Calculated properties

Cs2RbInI4 (P2/m), Mg substituting for In, 1 in 4; r2SCAN; substitution energy: 0.7 eV
CsHg2InSe4 (I222); HSE06; calculated widest band gap in the vicinity of the Fermi level: 2.465 eV; calculated highest occupied to lowest unoccupied eigenvalue gap: 2.465 eV
Co2Sb3 (R-3c), (10-11) surface, 7.9 Å film; PBEsol; work function: 4.6 eV
Hf2Ge (I4/mcm), Fe substituting for Ge, 1 in 8; PBEsol; substitution energy: 2.3 eV
TiZn (P4/mmm); r2SCAN; unit-cell parameter a: 2.851 Å; unit-cell edge length c: 3.740 Å
monoclinic Ba2TiO4, H_O (site 1 of 4), substituted fraction x = 1/16; PBEsol+U; total magnetic moment per cell: 1 μB; largest local spin magnetic moment μ_spin: 0.708 μB
orthorhombic Ga2Al2P3As (#35); r2SCAN; θ_D from elastic constants: 459.5 K
Co2NiAl (I-4m2), (100) surface, 9.1 Å film; LDA; work function: 5.0 eV